With LAK on r²SCAN geometries, we obtain for Ge-doped AlP (F-43m, 3.8×10²⁰ cm⁻³, 1.56% of P sites substituted) (ordered neutral dopants, r2SCAN lattice parameters of the pristine host, site symmetry 3m, spin-orbit coupling neglected) (remark: not checked against measurements; another form is close in energy, and other methods may prefer it) a change in CBM energy due to doping, with the host atom cores as reference of 0.009 eV, a spectral weight retained by the conduction band edge of 100 %, a Ge character of the CBM of 0.6 % and a conduction band edge spin splitting (minority minus majority) of 0.004 eV. With TASK on r²SCAN geometries, we obtain for Mn-doped SiGe (F-43m, 3.7×10²⁰ cm⁻³, 1.56% of Si sites substituted) (ordered alloy, neutral dopants in a periodic supercell, undoped r2SCAN lattice parameters, without SOC) (remark: not checked against measurements; its carriers are neither clearly free nor bound) a change in CBM energy due to doping, with the host atom cores as reference of 0.033 eV, a spectral weight retained by the conduction band edge of 97 %, a Mn character of the CBM of 1.6 % and a conduction band edge spin splitting (minority minus majority) of -0.020 eV.